DFT results

Calculations on Co$_{4}$Mn$_{19}$S$_{14}$ (space group #115) with r2SCAN yield a D$_{calc}$ of 4.10 g/cm³, an energy relative to competing phases of 68 meV/atom, a cohesive energy of 4.12 eV atom⁻¹ and a density of states at the Fermi level of 0.03 per eV per atom.
Calculations on Ca$_{3}$Hg$_{3}$Sb$_{4}$ (space group #8) with r2SCAN yield a V/N of 29.9 Å^3/atom.
Calculations on Sr4LaIr (space group I4/m) with r2SCAN, from the optical spectrum yield a free-carrier plasma energy of 2.27 eV.
Calculations on Y$_{3}$InAs$_{4}$ (space group #221) with r2SCAN, with independent particles yield an extinction coefficient k of the film at 365 nm of 2.23 and a film RI at 365 nm of 2.97.
Calculations on RbCu$_{3}$O$_{2}$ (space group #164) with r2SCAN+U yield an elastic shear modulus of 10 GPa and a Young's modulus (Y) of 25 GPa.
Calculations on rutile NbO2 (space group P42/mnm) (double counting: following, bands: r2scan, kelvin: 600) with r2SCAN+DMFT at 600 K, paramagnetic, with an assumed rate for phonons (remark: with mostly assumed scattering) yield a ρ(T = 600 K) calculated within DMFT of 41 μΩ-cm and a S (DMFT, 600 K) of 3 μV/K.
Calculations on Cs$_{4}$Sr$_{4}$(AsO$_{3}$)$_{3}$(BO$_{3}$) (space group #146) with r2SCAN yield a bulk modulus B of 35 GPa.
Calculations on LiBiCl$_{4}$ (space group #88) with r2SCAN+rVV10 yield a V/N of 23.4 Å^3/atom.
With r2SCAN, we obtain for MgAu$_{2}$O$_{4}$ (space group #15) a V/N of 11.9 Å^3/atom.
With r2SCAN's bands fitted to HSE06's (with spin-orbit coupling), we obtain for AgCuHgGeTe$_{4}$ (space group #82) (temperature: 300, bands: hse06, doping: 20) a bandgap of the input band structure (HSE06 with spin-orbit coupling, negative if the bands overlap) of 0.06 eV.
Calculations on CaVO2 (space group R-3m) with r2SCAN yield a computed E$_{g}$ of 1.96 eV.
With r2SCAN, we obtain for a (111) slab of HfTaCo (space group #127) (NSP calculation) a surface energy of 2.53 J m⁻².